[DFT-PBEsol] otherwise H-passivated (111) surface of Si, band of the antisymmetric deformation of GeH3 bonded to Si (2 modes per cell) at the reacting site after the step GeH4(g) → GeH3* + H* (at two neighbouring top atoms (bare Si and bare Si)), 1.2 nm² surface cell (remark: not checked against measurements; the product may have lower forms): IR intensity per cell from the dynamic dipole normal to the surface = 0.0 km/mol